Q: What does GGA-PBEsol give for ScRhCoSi2(100) surface in No. 119 (5.8 Å film)?
A: The density of states within about 0.2 eV of the Fermi level is 0.625 states/eV per atom.

Task: estimate the HSE12s result for a (10-11) thin film of CoNi2Al2 (about 9 Å thick (on the ordered crystal's own axes), with Si for the outermost Al).
Answer: density of states within about 0.2 eV of the Fermi level 0.267 states/eV per atom, spin polarisation near the Fermi level -12.04 % and largest spin moment on one atom 1.844 μB

Q: What does r2SCAN+D3(BJ) give for Ti5In(010) surface in No. 38 (5.9 Å film) (remark: doubtful: the cells may differ in a second way, such as a distortion that only some of them made, so their differences needn't come from the stated change)?
A: The density of states within about 0.2 eV of the Fermi level is 1.435 states/eV per atom.

Q: What does GGA-PBEsol give for the (110) surface of CaSc4Ga5 in P4/mmm (9.5 Å film)?
A: The density of states within about 0.2 eV of the Fermi level is 0.608 states/eV per atom.

Task: estimate the HSE result for Mg6RhAg2(10-10) surface in No. 164 (8.0 Å film) (remark: doubtful).
Answer: density of states within about 0.2 eV of the Fermi level 0.410 states/eV per atom

Task: estimate the r²SCAN result for the (110) surface of Rh4Co in I4/m (12.5 Å film).
Answer: density of states within about 0.2 eV of the Fermi level 1.328 states/eV per atom, spin polarisation near the Fermi level -3.12 % and largest spin moment on one atom 2.292 μB

Q: What does HISS give for a (110) thin film of PdNi4 (about 9 Å thick ({100} on the underlying cubic axes)) (remark: doubtful: the run may have ended in a false, metastable or unconverged electronic or spin state)?
A: The density of states within about 0.2 eV of the Fermi level is 0.163 states/eV per atom, the spin polarisation near the Fermi level is 5.49 % and the largest spin moment on one atom is 1.028 μB.

Q: What does HSE give for Y5PdIn4(101) surface in No. 123 (10.3 Å film)?
A: The density of states within about 0.2 eV of the Fermi level is 0.601 states/eV per atom.

Task: estimate the HSE result for Ca2Au2Al(100) surface in No. 15 (14.8 Å film).
Answer: density of states within about 0.2 eV of the Fermi level 0.412 states/eV per atom

Q: What does r2SCAN+rVV10 give for the (111) surface of La6NiSn2 in Fm-3m (17.6 Å film)?
A: The density of states within about 0.2 eV of the Fermi level is 1.057 states/eV per atom.

Task: estimate the HSE result for the (010) surface of NbRhNi in Amm2 (7.2 Å film).
Answer: density of states within about 0.2 eV of the Fermi level 0.651 states/eV per atom

Task: estimate the r²SCAN result for HfTaGe(100) surface in No. 129 (9.5 Å film).
Answer: density of states within about 0.2 eV of the Fermi level 0.762 states/eV per atom

Q: What does SG4 give for HfZrMo in No. 107?
A: The density of states within about 0.2 eV of the Fermi level is 1.527 states/eV per atom and the mean Fermi velocity is 2.977 10⁵ m/s.

Q: What does GGA-PBEsol give for PrNiGe2 in Cmcm (remark: doubtful)?
A: The density of states within about 0.2 eV of the Fermi level is 2.915 states/eV per atom.

Q: What does r²SCAN give for Ti4NO(110) surface in No. 109 (12.3 Å film)?
A: The density of states within about 0.2 eV of the Fermi level is 0.992 states/eV per atom.

Task: estimate the GGA-PBEsol result for HfPdNi(110) surface in No. 107 (11.6 Å film).
Answer: density of states within about 0.2 eV of the Fermi level 0.635 states/eV per atom

Task: estimate the GGA-PBEsol result for Sc3SeS2(001) surface in No. 71 (22.2 Å film).
Answer: density of states within about 0.2 eV of the Fermi level 0.605 states/eV per atom

Task: estimate the HSE result for the (0001) surface of NiCu8Ga6 in R-3 (9.9 Å film).
Answer: density of states within about 0.2 eV of the Fermi level 0.256 states/eV per atom

Task: estimate the HSE12 result for Nb6WPd(100) surface in No. 139 (9.2 Å film).
Answer: density of states within about 0.2 eV of the Fermi level 0.768 states/eV per atom

Q: What does HISS give for Y5NiAu4(101) surface in No. 123 (3.4 Å film)?
A: The density of states within about 0.2 eV of the Fermi level is 0.995 states/eV per atom.

Task: estimate the AM05 result for CoPd2(010) surface in No. 71 (9.2 Å film).
Answer: density of states within about 0.2 eV of the Fermi level 1.311 states/eV per atom, spin polarisation near the Fermi level -70.38 % and largest spin moment on one atom 2.124 μB

Task: estimate the HSE result for the (110) surface of Nb5Te4 in I4/m (14.5 Å film).
Answer: density of states within about 0.2 eV of the Fermi level 0.373 states/eV per atom

Task: estimate the HSE result for ordered Ba0.5Ca0.5CuSi(11-20) surface in No. 164 (4.1 Å film).
Answer: density of states within about 0.2 eV of the Fermi level 0.479 states/eV per atom

Q: What does HSE give for Sc5Au4In in No. 123?
A: The density of states within about 0.2 eV of the Fermi level is 0.464 states/eV per atom.